First-principles data

cyclo[CH₂CH₂CH₂CH₂CH₂]* on Ir(100) | RPBE//rev-vdW-DF2 (remark: the same calculation in rev-vdW-DF2 missed its lab check) | adsorption energy (negative if bound): 0.30 eV | formation energy (against CH4(g) and H2(g)): 4.40 eV
rock-salt PbSe (Fm-3m), interstitial Ru | r²SCAN+rVV10 | distance from the Ru atom to its nearest neighbour, Se (charge 0): 2.48 Å
amorphous In-Ga oxide (In:Ga = 1:2), O atom (bonded to 1 In and 2 Ga at 1.86 to 2.09 Å) (the higher in coupling of 2 such), defect-free, quenched sample 8 | LAK on r²SCAN geometries (remark: such values missed their lab check; a learned potential made the glass) | quadrupole coupling C_Q of ¹⁷O: 4.45 MHz
hydroxylated α-cristobalite SiO₂(101) (single silanols, 4.9 OH/nm²), band of the bend of OH bonded to Si (mixed with the Si-O stretch of OH bonded to Si; motion of the slab's own bonds; the higher in wavenumber of 2 such; one mode per cell) at the reacting site after the step O-HfCl3* + iPrOH → O-HfCl2(OiPr)* + HCl (earlier: HfCl4 binds at O-H and loses Cl as HCl), 1.6 nm² cell | r²SCAN+rVV10 (remark: such values missed their lab check in r2SCAN+rVV10; the product may have lower forms) | harmonic wavenumber: 978 cm-1
amorphous In-Ga-Zn-O (In:Ga:Zn = 2:3:1), O atom (bonded to 3 In and 1 Ga at 1.99 to 2.18 Å), defect-free, quenched sample 5 | LAK on r²SCAN geometries (remark: such values missed their lab check; a learned potential made the glass) | quadrupole coupling C_Q of ¹⁷O: 0.81 MHz
H₂O₂/F⁻ oxidation of the Si-Si bond in the silicon cluster model SiH₂F-SiH₃, in water, 3 further explicit waters, etchant at 1 mol/L, its parts already together, multistep oxidation | r²SCAN-D4/SMD//B3LYP-D4 (remark: this method missed its lab check; no saddle was found, so a constrained structure stands in for it) | Gibbs energy of the first transition state relative to the separated reactants (Si-O forms and H transfer, 25 °C): 37.5 kJ/mol
monoclinic ZrO2 (P21/c), Ti on Zr's site, charge -1, spin 1/2, about C1 symmetry, nucleus: Zr with 7 O at 2.06 to 2.29 Å, 3.43 Å from the atom with the most spin | r²SCAN on HSE06 geometries (remark: hardly checked against measurements for such a metal; the isotropic part lacks core polarization; in a test radical the isotropic part was over 25% off the all-electron value) | axial ⁹¹Zr hyperfine coupling b (A∥ = a + 2b): -0.24 MHz
the reaction CH3CH2OH* → CH2CH2OH* + H* on Rh(111) precovered with 1.9 acac per nm², 1.57 nm² cell, acac: acetylacetonate | RPBE//rev-vdW-DF2 (remark: the clean surface's cell may differ in width) | energy of the transition state less that on the clean surface, both relative to the gas: 0.33 eV
the reaction CH3CHCH* → CH3CCH* + H* on Al/Cu-terminated θ-CuAl2(101) | RPBE//rev-vdW-DF2 (remark: not checked against measurements) | reaction energy (each species adsorbed separately): 0.31 eV
hydroxyl-covered (0001) face of alpha-Al₂O₃ bearing 15.3 bridged OH groups per square nanometre, Br atom (bonded to Ga; accepting 2 H bonds from O; one of 3 alike) of intact adsorbed GaBr3, coverage 0.73 per nm² | PBEsol ΔSCF on r²SCAN+rVV10 geometries (remark: not checked against measurements) | core-level Br 3d5/2 binding-energy shift (relative to Br bonded to Ga in gaseous GaBr3): -2.40 eV
C (Fd-3m), Ge on C's site next to N on C's site, charge +1, atom: C with 1 N at 1.52 Å and 3 C at 1.52 to 1.56 Å, 1.5 Å from the defect | PBEsol ΔSCF on r²SCAN geometries (remark: such values missed their lab check; one k-point can split like atoms by about 0.3 eV) | core-level C 1s binding-energy shift (relative to the perfect crystal): 2.16 eV
isolated Co adatom on Pt(111) covered with 0.25 ML of C | GGA-PBEsol (remark: the same calculation in r2SCAN+rVV10 missed its lab check on metal adatoms; the added element's arrangement is assumed) | adsorption energy from the free atom (negative if bound): -4.587 eV
CoSi2 (Fm-3m), In on Si's site | PBEsol on r²SCAN geometries (remark: not checked against measurements; may not be converged with the cell's size) | solution energy (against bulk In and bulk Si): 2.21 eV
monoclinic Ga₂O₃, Fe_Ga–Li_Ga pair, charge 0, spin 5/2, on the Ga site with 4 O at a mean 1.84 Å and the Ga site with 6 O at a mean 2.00 Å, about C1 symmetry, nucleus: Ga with 6 O at 1.92 to 2.09 Å, 5.61 Å from the atom with the most spin | r²SCAN on HSE06 geometries (remark: the isotropic part lacks core polarization; in a test radical the isotropic part was over 25% off the all-electron value) | isotropic ⁶⁹Ga hyperfine coupling a: -12.5 MHz | axial ⁶⁹Ga hyperfine coupling b (A∥ = a + 2b): -0.21 MHz
amorphous In-Ga-Zn-O (In:Ga:Zn = 3:2:1), In atom (bonded to 5 O; 3.87 Å from the defect) at interstitial H (charge +1; as a hydroxyl; nearest metals In at 2.6 Å, In at 2.6 Å, Ga at 2.6 Å, Ga at 2.7 Å and In at 3.0 Å) | r²SCAN (remark: such values missed their lab check, which had only other elements; a learned potential made the glass) | quadrupole coupling C_Q of ¹¹⁵In: 224 MHz | field-gradient asymmetry η: 0.81
amorphous ternary oxide containing gallium and zinc in a mole ratio of 2 to 1, Ga atom (with a share of the trapped electrons; neighbours O at 1.88, 1.93 and 1.98 Å; H at 2.05 Å; nearest metal Ga at 2.42 Å; 1.47 Å from the defect) at an O vacancy holding one H (charge -1; as H on metal; the missing O was bonded to 3 Ga; nearest metals Ga at 1.5 Å, Ga at 1.7 Å, Ga at 2.1 Å, Zn at 3.6 Å and Ga at 3.6 Å) | r²SCAN ΔSCF (remark: not checked against measurements; a learned potential made the glass; metals trap two of the electrons; without the cell's charged background, about 0.2 eV higher per unit of positive charge) | core-level Ga 2p binding-energy shift (relative to its element's mean in the defect-free film): -0.40 eV
single Cl-for-O substitution in an amorphous oxide with cation composition In:Ga:Zn = 4:1:1, at an O site originally bonded to Ga at 2.00 Å, Zn at 2.07 Å, In at 2.27 Å, In at 2.30 Å, Fermi level at the conduction band minimum, against ½Cl2 and ½O2 | HSE06 (relaxed in HSE06) (remark: a learned potential made the glass; not checked against measurements; one site in one model) | formation energy (charge +1): 0.99 eV
the reaction Sc(Me-amd)Cp2* → Sc(CH3NC(CH3)NCH2)Cp2* + H* on Al/Sc-terminated Al3Sc(111) precovered with 2.0 Me-amd per nm², 2.03 nm² cell, Me-amd: N,N'-dimethylacetamidinate | RPBE//rev-vdW-DF2 | energy of the transition state relative to the gas-phase reactant: 1.85 eV
PtAl₂ (Fm3̄m, #225), carbon trapped by the aluminum vacancy | r²SCAN (remark: not checked against measurements; the lowest interstitial has a host atom off its site, which may take a high barrier to reach; in the undisturbed crystal it would dissolve less, bind to vacancies more strongly and perhaps move faster) | log10 of the vacancies per host atom needed to trap half of the C (100 °C): -7.4 | log10 of the vacancies per host atom needed to trap half of the C (400 °C): -3.9 | log10 of the vacancies per host atom needed to trap half of the C (800 °C): -2.3
OH⁻-mediated Si–O bond scission in the SiO₂ model cluster Si(OSiH₃)(OH)₂-OSiH₃ in water, 6 further explicit waters, etchant at 1 mol/L, associative path | ωB97M-V/SMD//B3LYP-D4 (remark: this method missed its lab check) | Gibbs energy barrier at 25 °C (largest rise from the reactants or any minimum reached first): 65.9 kJ/mol | log10 of the Eyring rate per bond in s⁻¹ (25 °C, 1 mol/L of etchant): 1.3 | log10 of the second-order Eyring rate constant per bond in L mol⁻¹ s⁻¹ (25 °C, dilute limit): 5.7
4H-SiC, Cl_C–P_Si pair, in its lowest form at each charge | DD-r²SCAN (remark: not checked against measurements) | transition level above valence band (+1/0): 2.67 eV | pressure coefficient of the transition level's height above the valence band (+1/0): 6 meV/GPa | pressure coefficient of the transition level's depth below the conduction band (+1/0): -3 meV/GPa
wurtzite AlN (P6₃mc, #186), B_Al–Ga_Al pair, charge 0 | r²SCAN (remark: such values missed their lab check, which had only other elements) | initial-state Al 2p binding-energy shift from the perfect crystal (mean over 2 atoms 2.6 Å from the defect's centre, the lower in value of 2 sorts there): 0.00 eV | initial-state Al 2p binding-energy shift from the perfect crystal (mean over 2 atoms 2.6 Å from the defect's centre, the higher in value of 2 sorts there): 0.08 eV | initial-state Al 2p binding-energy shift from the perfect crystal (one atom 3.7 Å from the defect's centre): 0.07 eV | initial-state Al 2p binding-energy shift from the perfect crystal (one atom 3.9 Å from the defect's centre): -0.14 eV | initial-state Al 2p binding-energy shift from the perfect crystal (mean over 2 atoms 4.3 Å from the defect's centre): 0.04 eV | initial-state Al 2p binding-energy shift from the perfect crystal (one atom 5.6 Å from the defect's centre): 0.12 eV
Ta(110) (clean surface), ordered monolayer of the carboxylic acid C13H10O2 (R-COOH → RCOO* + ½ H2, R = biphenyl-4-yl), 3.72 molecules per nm², 2 per cell | optB88-vdW on rev-vdW-DF2 geometries (remark: not checked against measurements; noisy by about 0.05 eV) | work function of the uncoated surface: 4.99 eV
Au self-diffusion along the Σ5 (001) twist grain boundary in fcc Au | GGA-PBEsol (remark: the same calculation in r2SCAN missed its lab check; may depend on the cell's width) | migration barrier of the Au self-interstitial (along [310]): 0.29 eV | migration barrier of the Au self-interstitial (along [-130]): 0.29 eV
amorphous Al2O3 on amorphous InGa3Zn2O8, O atom (bonded to 3 Al at 1.74 to 1.89 Å; 2.5 Å from the defect's centre; 5.1 Å into the amorphous Al2O3 from the interface) at an O vacancy (charge 0; 5.2 Å into the amorphous Al2O3 from the interface) in a stack | HSE06 ΔSCF (remark: atoms' shifts narrowly missed their lab check; one small model of the interface) | core-level O 1s binding-energy shift (relative to the mean line inside the amorphous Al2O3 without the defect): -0.75 eV
gaseous ZnEt(OSiMe3), name: ethyl(trimethylsiloxo)zinc | G0W0@ωB97X-D3(BJ)//ωB97X-D3(BJ) (remark: not checked against measurements) | binding energy of occupied level 8 (counted from the highest, with levels of like energy grouped): 13.7 eV | binding energy of occupied level 9 (counted from the highest, with levels of like energy grouped): 14.2 eV | binding energy of occupied level 10 (counted from the highest, with levels of like energy grouped): 14.3 eV | binding energy of occupied level 11 (counted from the highest, with levels of like energy grouped): 14.6 eV | binding energy of occupied level 12 (counted from the highest, with levels of like energy grouped): 15.2 eV | binding energy of occupied level 13 (counted from the highest, with levels of like energy grouped): 15.3 eV
HfO₂ (Pca2₁, #29), Oᵢ–Oᵢ pair, charge +1, spin 1/2, about C1 symmetry, nucleus: O with 3 Hf at 2.04 to 2.18 Å, 2.44 Å from the atom with the most spin | PBEsol on HSE06 geometries (remark: this charge is never the stable one; the electron may be partly the host's own) | isotropic ¹⁷O hyperfine coupling a: -4.55 MHz | axial ¹⁷O hyperfine coupling b (A∥ = a + 2b): -11.8 MHz | quadrupole coupling eQVzz/h of ¹⁷O: 1.05 MHz | net spin on the atom (in its Voronoi cell): 0.075 electrons
zinc-blende GaAs, Be_Ga–Si_Ga pair, charge 0, Cs symmetry, local vibrational mode: the 3rd highest of 6 | RPBE at r²SCAN's lattice | harmonic wavenumber (64-site cell, one k-point): 454 cm-1
interfacial Mg in the Ir(111)/bcc-Ta(110) coincidence-lattice supercell, most stable site, one solute atom per 0.77 nm², matched at 6:5 surface cells, rotated by 19.5°, Ta strained by 0.8% and -1.3% | r²SCAN (remark: an idealized interface, with no sites tried inside the Ta) | shortest Mg-Ir distance from the solute: 2.71 Å | Bader charge of the Mg solute: 1.64 e | Voronoi volume of the Mg solute: 14.8 Å³
amorphous ternary oxide containing indium and gallium in a mole ratio of 1 to 1, Ga atom (bonded to 4 O at 1.85 to 1.90 Å) (the lower in coupling of 2 such), defect-free, quenched sample 7 | LAK on r²SCAN geometries (remark: such values missed their lab check; a learned potential made the glass) | quadrupole coupling C_Q of ⁷¹Ga: 12.7 MHz
the reaction Mo(CH2CHCH2)Cp(CO)2* → Mo(cyclo[CCHCHCHCH])(CH2CHCH2)(CO)2* + H* on Mo(110) precovered with 9.1 CO per nm², 1.75 nm² cell | RPBE//rev-vdW-DF2 (remark: the barrier may be far too high, as the path may not begin at the reactant's lowest pose; any barrier to entering the layer is left out) | energy of the transition state relative to the gas-phase reactant: 3.90 eV
(110) face of silicon capped with hydrogen atoms, reaction H* + H* → H2(g) (recombinative desorption) at two top atoms that face each other across a trough (Si-H and Ge-H), 1.25 nm² cell | HSE06-D3(BJ)//r²SCAN+rVV10 (remark: not checked against measurements) | reaction energy (to the separated products): 2.06 eV | reaction energy (to the adsorbed products, before desorption): 2.01 eV | desorption energy of the gaseous product: 0.05 eV